{"compound": "tetragonal rutile tin(IV) oxide(101) surface", "system": "10.8 Å thick film", "method": "revPBE+D3(BJ)", "conduction band minimum below the vacuum level [eV]": 6.47, "expt.": "SnO2 (P42/mnm): electron affinity = 4.3 eV"}
{"compound": "Ga2AlSbAs2", "space_group": "Imm2", "system": "(010) surface, 8.3 Å film", "method": "HSE06", "conduction band minimum below the vacuum level [eV]": 3.79}
{"compound": "c-boron monoarsenide(110) surface", "system": "15.3 Å thick film", "method": "r²SCAN", "conduction band minimum below the vacuum level [eV]": 4.75}
{"compound": "InGaAlN3", "space_group": "P21", "system": "(100) surface, 9.8 Å film", "method": "PBEsol+D3(BJ)", "conduction band minimum below the vacuum level [eV]": 4.10}